We ran r²SCAN on the (041) surface of Sr3Pd2Bi3 [Cmcm] and found that its work function is 3.03 eV. When the (115) face of V5GeSi2 [#69] is calculated with r²SCAN, the work function is 4.14 eV. When the (110) face of Nd5Ni6In11 [#65] (spin-paired calculation) is calculated with r²SCAN, the work function is 3.44 eV. We ran r²SCAN on the (112) face of ThNi2Si2 [#139] (spin-paired calculation) and found that its work function is 4.06 eV. We ran r2SCAN+rVV10 on the (010) face of La5As4Te [#71] and found that its work function is 3.15 eV. When the (011) face of GdZn2 [#74] is calculated with r²SCAN, the work function is 3.27 eV. When the (311) face of YbO [#225] is calculated with r2SCAN+rVV10, the work function is 3.02 eV. When the (100) face of Hf6Zr3N [#36] is calculated with r²SCAN, the work function is 3.10 eV. When the (001) face of CaAgZn [#12] is calculated with r2SCAN+rVV10, the work function is 2.96 eV. We ran r²SCAN on the (310) surface of Hf3Be2B4 [C2/m] and found that its work function is 4.15 eV. When the (015) face of Y2TiN [#71] is calculated with r²SCAN, the work function is 3.47 eV. We ran r²SCAN on the (301) face of Dy2MgSi2 [#127] and found that its work function is 3.64 eV. We ran r²SCAN on the (110) face of LaFe2AsN [#63] and found that its work function is 2.48 eV. We ran r²SCAN on the (10-12) face of La5Sb3 [#193] and found that its work function is 2.91 eV. When the (110) face of Mn5Fe5Si6 [#38] (spin-paired calculation) is calculated with r²SCAN, the work function is 4.87 eV. We ran r²SCAN on the (110) face of ZrCoNi [#74] and found that its work function is 3.83 eV. When the (310) face of Hf3Ni5 [#63] (spin-paired calculation) is calculated with r²SCAN, the work function is 4.09 eV. When the (120) face of Pd13Sn2 [#2] is calculated with RPBE, the work function is 4.82 eV. When the (411) face of body-centered cubic V is calculated with r²SCAN, the work function is 3.81 eV. Experiment gives V (Im-3m) a work function of 4.4 eV. We ran r²SCAN on the (10-12) face of YAl2Si2 [#164] and found that its work function is 4.27 eV. We ran r²SCAN on the (111) face of ZrMoAl6 [#123] and found that its work function is 4.14 eV. We ran r2SCAN+rVV10 on the (021) face of C49 HfSi2 and found that its work function is 4.86 eV. Experimentally, HfSi2 (Cmcm) has a work function of 4.51 eV (298 K). When the (061) face of Y2Ni2In [#65] (spin-paired calculation) is calculated with GGA-PBEsol, the work function is 3.49 eV. When the (001) face of Pt5ZnP [#123] is calculated with r²SCAN, the work function is 5.43 eV.